First-principles data

Formula	Case	Functional	Remark	C_Q (e²qQ/h) of ¹¹⁵In [MHz]	Electric-field-gradient (EFG) asymmetry η
In-Ga-Zn oxide (amorphous, 3:1:1 metal atomic ratio)	In atom (bonded to 5 O; 3.77 Å from the defect) at an O vacancy with one H 2.1 Å away (charge -1; as H on metal; the missing O was bonded to 1 In and 3 Zn; the metals nearest to the vacant site are Zn at 1.6 Å, Zn at 1.9 Å, In at 2.0 Å, Zn at 2.7 Å and Zn at 3.3 Å)	DFT-r2SCAN	such values missed their lab check, which had only other elements; a learned potential made the glass; it may ionize in a larger cell; metals trap two of the electrons, and in HSE06 such forms are almost never as stable as charge +1	218	0.41
In-Ga-Zn oxide (amorphous, 3:2:1 metal atomic ratio)	In atom (with a share of the trapped electrons; neighbours O at 2.09, 2.13 and 2.20 Å; nearest metal In at 2.93 Å; 4.35 Å from the defect) at an O vacancy holding one H (charge -1; as H on metal; the missing O was bonded to 2 In and 1 Ga; nearest metals Ga at 1.9 Å, In at 2.3 Å, In at 2.3 Å, In at 3.3 Å and In at 3.5 Å)	HSE06 on r2SCAN geometries	such values missed their lab check, which had only other elements; a learned potential made the glass; it may ionize in a larger cell; metals trap two of the electrons, and in HSE06 such forms are almost never as stable as charge +1	-372	0.48